r²SCAN predicts that Pt/GaAs(001) has an interfacial energy γ of -0.88 J/m2.
r²SCAN+rVV10 gives monoclinic TaAs₂(100) on top of cubic Na₂S(111) (remark: this method failed a lab check: work of separation) an ideal work of separation of 0.64 J/m2.
r²SCAN+rVV10 with HSE06 band edges predicts that the tetragonal LaOF(101)/orthorhombic MgTe₂O₅(010) interface has a VBO (LaOF − MgTe₂O₅) of -0.61 eV and a CBO (LaOF − MgTe₂O₅) of 2.52 eV.
r²SCAN predicts that amorphous SiO₂/largely crystalline HfO₂ with a layer of Ba-In oxide containing 50% Ba and 50% In at a coverage of 3.6×10¹⁴ cations/cm² (remark: a learned potential made the glass; this method failed its lab check) has a ΔVt of -0.468 V, a change in thickness on adding the layer of 1.380 Å and a formation energy E_f per cation (crystalline oxide reference) of -0.755 eV.
HSE06 + SOC gives InP/CdS₁₋ₓSeₓ (x = 0.375) (substrate: InP(110)) a VBO (InP − CdS₀.₆₂₅Se₀.₃₇₅) of 0.598 eV, a computed band gap E_g of InP of 1.384 eV and a computed band gap E_g of CdS₀.₆₂₅Se₀.₃₇₅ of 1.755 eV.
r²SCAN+rVV10 with HSE06 band edges gives the orthorhombic KCuO₂(010)/cubic GeTe(100) interface a VBO (KCuO₂ − GeTe) of -0.94 eV and a CBO (KCuO₂ − GeTe) of 1.72 eV.
r²SCAN with hybrid band edges predicts that the amorphous Ga₀.₆Er₀.₄O₁.₀₉N₀.₂₇/4H-SiC heterojunction (remark: a learned potential made the glass; 4f levels left out) has a VBO (4H-SiC − Ga₀.₆Er₀.₄O₁.₀₉N₀.₂₇) of 1.75 eV.
r²SCAN+rVV10 predicts that a Pt(111) coating on LiTaO₃(10−10) (remark: this method failed a lab check: a work of adhesion's change between two substrates) has an ideal work of separation of 1.24 J/m2, a work of adhesion (lesser of the work of separation and twice the metal surface energy) of 1.24 J/m2 and a Young's contact angle of 114 deg.
r²SCAN+rVV10 with HSE06 band edges predicts that Fd-3m Gd2Ti2O7(100) on F-43m BN(100) (remark: 4f levels left out) has a VBO (Gd₂Ti₂O₇ − BN) of -2.77 eV and a CBO (Gd₂Ti₂O₇ − BN) of -4.07 eV.
r²SCAN+rVV10 gives I4/mcm TiSb2(110) on P63mc InN(11-20) a shortest nearest-neighbour distance across the interface of 1.79 Å and a dipole-induced potential shift at the interface of 0.48 eV.
r²SCAN predicts that RhSb/SiGe(001) has an interfacial energy γ of 0.55 J/m2.
r²SCAN with hybrid band edges gives the amorphous Ti₀.₆Ta₀.₄O₁.₈₉N₀.₂₁/GaN heterojunction (remark: a learned potential made the glass; this method failed a lab check: barrier for electrons) a CBO (Ti₀.₆Ta₀.₄O₁.₈₉N₀.₂₁ − GaN) of 0.67 eV.
r²SCAN predicts that the amorphous Si₀.₈Mg₀.₂O₁.₈/GaN heterojunction (remark: a learned potential made the glass) has a gate insulator density ρ_ins of 2.245 g cm⁻³ and an insulator ε_∞ of 2.160.
r²SCAN with HSE06 band edges predicts that crystalline Hf₃NbC₄ on top of amorphous Al₂O₃, with 2 interfacial O atoms per nm² (remark: a learned potential made the glass; doubtful) has a p-SBH of 2.901 eV.
r²SCAN+rVV10 with HSE06 band edges gives a bilayer with TeO₂ on top of phosphorene a CBO (TeO₂ − phosphorene) of 0.873 eV.
r²SCAN+rVV10 with HSE06 band edges predicts that P63/mmc Ti2AlC(0001) on Cm AlGa3N4(010) [wurtzite (11-20)] (remark: this method failed a lab check: a barrier's change between two metals on one substrate) has an n-SBH of 1.04 eV and a p-SBH of 2.69 eV.
r²SCAN+rVV10 gives Pm-3m NiAl(110) on C2/c Nb2O5(001) (remark: this method failed a lab check: work of separation) an ideal work of separation of 1.01 J/m2.
r²SCAN+rVV10 gives tetragonal Pb₂ZrTiO₆(110) [perovskite (100)] on top of cubic MgS(100) an ideal work of separation of 0.77 J/m2, a shortest nearest-neighbour distance across the interface of 2.12 Å and a dipole-induced potential shift at the interface of -0.62 eV.
r²SCAN+rVV10 predicts that a NiAl(110) coating on ThO₂(111) has an interface spacing of 2.12 Å.
r²SCAN+rVV10 predicts that cubic La₂O₃(110) on top of cubic InSb(110) has an ideal work of separation of 0.47 J/m2, a shortest nearest-neighbour distance across the interface of 2.10 Å and a dipole-induced potential shift at the interface of -1.47 eV.
r²SCAN+rVV10 gives P4/mmm NbIr(100) on Pm-3m ScPt(110) an ideal work of separation of 3.91 J/m2, a shortest nearest-neighbour distance across the interface of 2.59 Å and a contact potential difference (CPD) of 0.82 eV.
r²SCAN+rVV10 with HSE06 band edges predicts that the tetragonal SnO₂(110)/orthorhombic SrGd₂O₄(001) interface (remark: 4f levels left out) has a VBO (SnO₂ − SrGd₂O₄) of -1.16 eV and a CBO (SnO₂ − SrGd₂O₄) of -3.40 eV.
r²SCAN+rVV10 with HSE06 band edges gives an orthorhombic Y₃Ge₄(001)/L-Mg₂NF(101) stack (remark: this method failed a lab check: a barrier's change between two metals on one substrate) an n-SBH of 0.37 eV and a p-SBH of 3.30 eV.
r²SCAN+rVV10 gives Fd-3m ScNi2(100) on P-31m CaSb2O6(10-12) a shortest nearest-neighbour distance across the interface of 1.96 Å and a dipole-induced potential shift at the interface of -0.88 eV.